Calculations on ZrIrH in Cmcm with r2SCAN yield a formation enthalpy of -0.66 eV per atom. With r²SCAN+U, we obtain for Sr2CuUO6 in P4/mmm a formation enthalpy of -2.73 eV per atom.